Calculated properties

Within ωB97M-V//ωB97X-D3(BJ), the gas-phase dissociative ionization e⁻ + AlCl2(hmds) → AlCl(hmds) + Cl⁺ + 2 e⁻ (hmds: bis(trimethylsilyl)amido) (remark: not checked against measurements) is found to have a 0 K thermochemical threshold energy of 18.23 eV.
the gas-phase dissociative electron attachment e⁻ + Zr(NHMe)(NMe2)3 → Zr(NHMe)(NMe2)2 + NMe2⁻ was studied in B2GP-PLYP-D3(BJ)//ωB97X-D3(BJ) (remark: not checked against measurements), where its 0 K thermochemical threshold energy equals 3.37 eV.